r²SCAN+U predicts that Rb6NpO6 (R-3) has a site-resolved magnetic moment (Np) of 1.10 Bohr magnetons and a site-resolved magnetic moment (O) of -0.05 Bohr magnetons.
r2SCAN gives Ta2Fe7 (Fmmm) a site-resolved magnetic moment (Ta) of -0.53 Bohr magnetons.
r2SCAN predicts that BaMgAl (C2/m) has a site-resolved magnetic moment (Ba) of 0.06 Bohr magnetons and a site-resolved magnetic moment (Al) of 0.07 Bohr magnetons.
r²SCAN+U gives Cs3Na2PuCl9 (P-3m1) a site-resolved magnetic moment (Pu) of 3.86 Bohr magnetons.
r²SCAN+U predicts that AcUZrO6 (P-31c) has a site-resolved magnetic moment (U) of 0.90 Bohr magnetons.
r²SCAN+U predicts that CoSn2V3(PO4)6 (P1) has a site-resolved magnetic moment (Co) of 2.60 Bohr magnetons.
r2SCAN predicts that Ti3InO (Pm-3m) has a site-resolved magnetic moment (Ti) of 0.62 Bohr magnetons, a site-resolved magnetic moment (In) of -0.04 Bohr magnetons and a site-resolved magnetic moment (O) of 0.04 Bohr magnetons.
r2SCAN gives CoZr3S6 (R-3) a site-resolved magnetic moment (Co) of 1.83 Bohr magnetons.
r2SCAN gives Sc6NiP2 (P-62m) a site-resolved magnetic moment (Ni) of 0.25 Bohr magnetons.
r²SCAN+rVV10 predicts that Sc3In3UTe8 (R-3m) has a site-resolved magnetic moment (U) of 2.34 Bohr magnetons.
r²SCAN+rVV10 gives Sr2CeInS5 (Cmc2_1) a site-resolved magnetic moment (Ce) of 0.99 Bohr magnetons.
r²SCAN+rVV10 gives CuC10O2N2H8S2 (P-1) a site-resolved magnetic moment (Cu) of 0.56 Bohr magnetons, a site-resolved magnetic moment (O) of 0.07 Bohr magnetons and a site-resolved magnetic moment (S) of 0.04 Bohr magnetons.